Computed values

HSE06 run on N_O-F complex near the a-HfO2/a-In2O3 interface, 5.5 Å into the amorphous In2O3 from interface 1 (remark: one site in one model; a metastable level; the glass itself may hold the carrier; includes a wider rearrangement of the stack; an unsure charge correction; its depth differs with its charge; this method missed its lab check) finished: +5/+4 trap level above the valence band edge of amorphous In2O3 = 0.76 eV